DFT results

Ti3Ir(110) surface in Fm-3m, d_slab = 6.6 Å; DFT-PBEsol; surface energy γ: 2.22 J m-2
Cu2CdGeTe4 in I-42m, Sn substituting for Cd, 1 in 5; r2SCAN+rVV10 (remark: doubtful: it includes the strain energy of another functional's geometry); substitution energy E_sub: 1.28 eV
Ba5Mg(100) surface in C2/m, d_slab = 13.6 Å; DFT-r2SCAN; WF: 2.37 eV
Rb3KAu2Sb2 in Pm, Na replacing Rb (Na_Rb) (site 1 of 3), 1 out of 12; DFT-r2SCAN; substitution energy E_sub: 0.40 eV
Rb2LiAsO4 in P21, Sr replacing Rb (Sr_Rb) (7-fold site), 1 out of 8; DFT-PBEsol (remark: doubtful: it relaxed to a cell whose proportions differ from the given one's by over 8%); substitution energy E_sub: -0.20 eV
BiSbSe2Cl2 in Pm; HSE06+D3(BJ); Voigt–Reuss–Hill shear modulus: 11.82 GPa; isotropic Young's modulus in the Voigt–Reuss–Hill (VRH) scheme: 30.52 GPa; Poisson's ratio (Voigt–Reuss–Hill average): 0.291
Cs2NiPo2(010) surface in Immm, d_slab = 12.6 Å; vdW-DF-C09; WF: 2.87 eV
Mo3Ni in Pm-3n, neutral Ni vacancy (V_Ni), supercell of 32 atoms; OFR2; average DOS within approximately ±0.4 eV of the Fermi level: 1.084 states/eV per atom
TiSnS4 in P-3m1, neutral Ti-on-Sn antisite (Ti_Sn), supercell of 36 atoms; RS-DDH; calculated largest energy gap near the Fermi level: 0.653 eV; calculated HOMO-LUMO energy gap ΔE_HL: 0.653 eV
MnFe5Co6 in Immm, neutral Fe vacancy (V_Fe) (site 2 of 3), 24-atom supercell, referenced to the pure elements; r2SCAN+rVV10 (remark: doubtful: it includes the strain energy of another functional's geometry); formation energy E_f: 3.43 eV
Zn2SnGeS6 in R3; rev-vdW-DF2; enthalpy of formation: -0.51 eV/atom
Li3TaO4(010) surface in C2/m, d_slab = 4.6 Å; DFT-r2SCAN; E_vac − E_CBM: 4.68 eV